OFR2 run on MgSnPSb [I2_12_12_1] (remark: doubtful: it includes the strain energy of another functional's geometry) finished: ΔE_f = -0.22 eV per atom
r2SCAN run on Hf2V3Cu [R-3m], lattice fixed to that of Hf2V3Pt finished: ρλ figure of merit for c-axis transport = 11.50 10⁻¹⁶ Ω m²
Stillinger-Weber (force field) run on Cd3Zn2STe4 [R3m] finished: c44 = 20.55 GPa, ν_VRH = 0.303, aggregate compressional wave velocity V_P = 3.773 km s⁻¹, v_t (polycrystal) = 2.006 km s⁻¹, Θ_D (elastic) = 215.4 K
PBEsol run on φ-AgIn2 [I4/mcm] finished: density of electronic states g(E) within roughly 0.2 eV on either side of the Fermi level = 0.392 states/eV per atom
r2SCAN0 run on ordered Cd0.75Mg0.25Se [I-42m] finished: volume = 27.9 Å^3/atom
PBEsol run on TaAu [Cmme] finished: volume = 17.2 Å^3/atom
r2SCAN+rVV10 run on TiSeTe [P3m1], lattice fixed to that of MnSeTe finished: average distance from each atom to its closest neighbor = 2.617 Å, average distance from the Ti site to its 6 nearest neighbors = 2.655 Å
rev-vdW-DF2 run on HfZr2Ti3N6 [C2/m] (remark: doubtful: it includes the strain energy of another functional's geometry) finished: energy relative to the composition-weighted average of HfTiN2 and ZrTiN2 in their R-3m forms = 0.938 meV atom⁻¹
PET-OMat-S (machine-learned potential) run on GaAl6P2As5 [R3m] (remark: without LO-TO splitting) finished: maximum zone-center phonon frequency (no LO-TO splitting) = 431 1/cm
LDA run on Sr2PtCuP2 [Amm2] (remark: doubtful) finished: density of electronic states g(E) within roughly 0.4 eV on either side of the Fermi level = 0.293 states/eV per atom
rev-vdW-DF2 run on As2Se3 [P-3m1], +0.8% biaxial strain in the (0001) plane finished: computed min. direct gap = 0.358 eV [expt.: unstrained As2Se3 (phase not stated): smallest direct gap = 2.2 eV (single crystal, optical absorption and photoconduction)]
PET-OMat-S (machine-learned potential) run on MgHg2STe2 [P3m1] finished: incompressibility = 37 GPa
rVV10 run on TiNi2B2 [I4/mmm] finished: ΔE_f = -0.51 eV per atom
PBEsol+D3 run on ordered BaI0.5Br1.5 [P-4m2] finished: ΔE_f = -2.39 eV per atom
r2SCAN run on Y4N3 [Pm-3m] finished: volume = 16.8 Å^3/atom
HSE06 run on MgHgS2 [P-4m2], -2% uniaxial strain along [100] finished: computed min. direct gap = 1.933 eV
MACE-MPA-0 (machine-learned potential) run on Cu5Al [Cmmm], lattice fixed to that of Ni5Al finished: frequency of the lowest Γ-point optical mode (negative values denote imaginary frequencies) = 170.0 1/cm
GFN1-xTB (tight binding) run on PbSi6C [P-42m] finished: volume = 20.6 Å^3/atom
AM05 run on pyrochlore lanthanum hafnate finished: computed min. direct gap = 4.391 eV
SCAN run on Sc3NiZn2 [P4/mmm] finished: computed band gap = 0.00 eV
HSE06 run on Zr2NiSi2 [P4/mbm] finished: computed band gap = 0.00 eV
PET-OMat-S (machine-learned potential) run on Ca2AuSb [P4/mmm] finished: c44 = 22.94 GPa, ν_VRH = 0.265, aggregate compressional wave velocity V_P = 3.449 km s⁻¹, v_t (polycrystal) = 1.949 km s⁻¹, Θ_D (elastic) = 216.2 K
r2SCAN run on PbSi2 [P2/m] finished: density of electronic states g(E) within roughly 0.4 eV on either side of the Fermi level = 0.140 states/eV per atom
r2SCAN run on CsLiCu2Br4 [I222], +0.5% strain applied along the [100] axis (remark: without LO-TO splitting) finished: maximum zone-center phonon frequency (no LO-TO splitting) = 306 1/cm
LDA run on Pd5Sn7 [I4mm] finished: density of electronic states g(E) within roughly 0.4 eV on either side of the Fermi level = 0.396 states/eV per atom
r2SCAN run on K2Li2ThO4 [C2/m] finished: computed min. direct gap = 3.756 eV
HSE03 run on 3R-tantalum carbosulfide finished: computed band gap = 0.00 eV
HSE06 run on Ti5Te [Cmmm] finished: density of electronic states g(E) within roughly 0.2 eV on either side of the Fermi level = 0.683 states/eV per atom, Voigt–Reuss–Hill shear modulus = 57.40 GPa, Young's modulus (Voigt–Reuss–Hill average) = 148.8 GPa, ν_VRH = 0.296, aggregate compressional wave velocity V_P = 5.849 km s⁻¹, v_t (polycrystal) = 3.148 km s⁻¹
PBEsol run on CoCuAl2 [Cmme] finished: Θ_D (elastic) = 565.4 K
PBEsol run on Cs2SiAs2 [Ibam] finished: highest zone-center phonon frequency of the computed cell = 400.8 1/cm
PBEsol run on MoCu2Al [P4mm] finished: Θ_D (elastic) = 418.2 K
HSE06 run on AlZn2SbSO5 [P1], on the lattice of ScZn2SbSO5 finished: computed band gap = 1.74 eV